DFT results

r2SCAN+rVV10 gives a (010) slab of Ni-Ti compound NiTi in P2₁/m (11.9 Å film) (remark: doubtful: it includes the strain energy of another functional's geometry) a surface energy of 2.65 J/m2. r2SCAN+D3(BJ) gives a nanosheet of CdCl₂ (cadmium chloride) in P-4m2 (1 layer) a cleavage energy of 0.19 J/m2. PBEsol gives the Rh-Co-Ni-Al compound Rh₂CoNi₂Al₅ in C2/m a lowest optical phonon at the zone centre (negative if imaginary) of 129.0 cm⁻¹. PBE gives HfZrSiGeO₈ in I-4 an energy of mixing from HfZrGe2O8 and HfZrSi2O8 in the I-4 structure of 5.822 meV/atom. HSE06@PBE predicts that a (11-20) slab of GaAlPAs in P3m1 (3.9 Å film) has a calculated band gap of 2.70 eV. vdW-DF-cx gives CuGaI₃Br in Cm a volume of 29.4 Å³/atom. PBEsol predicts that the point defect V_Al (q = 0) (site 1 of 2) in InGaAl₂O₆ (indium gallium aluminum oxide) in R3 (40-atom cell) has a net spin moment of the cell of 3 μB and a largest spin moment on one atom of 0.339 μB. LDA gives a (11-20) slab of ordered Sn₀.₂₅Si₀.₂₅Ge₀.₅ in P3m1 (4.1 Å film, hydrogen-capped) an ionization potential of 5.58 eV. optB88-vdW gives a (010) slab of Cd₂ZnTe₃ (cadmium zinc telluride) in Imm2 (13.5 Å film) a calculated smallest direct gap of 1.410 eV. PBE predicts that the (11-20) surface of TaNbC2 in P-6m2 (9.1 Å film) has a work function of 3.94 eV. PBEsol predicts that C substituting for N in rock-salt TiN in Fm-3m (1 in 16) has a substitution energy of 1.89 eV. PBE gives In substituting for Ge in Ge2Si3O10 in C2 (1 in 4) a lattice constant a of 10.67 Å, a lattice constant b of 10.55 Å, a lattice constant c of 7.840 Å, a mean distance from the doped site to its 4 nearest neighbours of 2.047 Å and a change in volume per atom of 3.369 %. PBE+D3(BJ) gives the point defect Hᵢ (q = 0) in 3C-SiC (32-atom cell) a calculated widest gap near the Fermi level of 1.135 eV and a calculated gap between filled and empty levels of 0.000 eV. In the lab, undoped SiC (3C, F-43m) shows a band gap of 2.2 eV (298 K). LDA gives a nanosheet of BiSb₅Se₃Te₆ in Cm (1 layer) an electron affinity of 4.69 eV. r2SCAN+D3(BJ) gives a nanosheet of Hf₂ZrS₄Se₂ in C2/m (1 layer) an electron affinity of 5.07 eV. PBE predicts that the (11-20) surface of PbCdSeTe in R3m (4.4 Å film) has an ionization potential of 5.23 eV.